Simulation summary

- Sc4CS2(201) (Cmmm): r2SCAN meta-GGA surface energy 0.82 J m⁻²
- Ga5P3Se3(121) (Pmm2): r2SCAN+rVV10 surface energy 0.90 J m⁻²
- Al3Pt4Pr2(021) (Cmce): r2SCAN meta-GGA surface energy 1.37 J m⁻²
- In7Te10 (R32), (11-20) surface: r2SCAN meta-GGA surface energy 0.19 J m⁻²